a-HfO$_2$ (6.7 OH/nm²), reacted F2 (split into 2 × F (on Hf)), adsorbate coverage of 0.84 per nm² | r2SCAN on r2SCAN+rVV10 geometries (remark: one small patch, and a learned potential made the glass; other products may be lower) | change in vacuum level on adsorption (after minus before): 0.52 eV
α-cristobalite SiO$_2$ (101) with silanol number α$_{OH}$ = 4.9 nm⁻² (single silanols), adsorbed product of the step O-H* + RuCp2 → O-Ru(C5H5)* + CpH, adsorbate coverage of 0.61 per nm² | r2SCAN on r2SCAN+rVV10 geometries (remark: the product may have lower forms) | change in vacuum level on adsorption (after minus before): -0.42 eV